Calculated properties

Zr10Ge6C in P-31m, trigonal by r2SCAN meta-GGA → ω_p 2.36 eV, root mean square (RMS) electron velocity on the Fermi surface 3.08 ×10⁵ m/s, ρ·λ 30.1 ×10⁻¹⁶ Ω m², lowest free-carrier plasma energy 1.80 eV, maximum plasma energy ħω_p 3.19 eV, ρ_0λ along the best axis 19.5 ×10⁻¹⁶ Ω m²
LaMgPd4Sn2 in R-3m, rhombohedral by r2SCAN meta-GGA → ω_p 5.17 eV, root mean square (RMS) electron velocity on the Fermi surface 6.34 ×10⁵ m/s, ρ·λ 12.5 ×10⁻¹⁶ Ω m², lowest free-carrier plasma energy 3.53 eV, maximum plasma energy ħω_p 5.82 eV, ρ_0λ along the best axis 9.94 ×10⁻¹⁶ Ω m²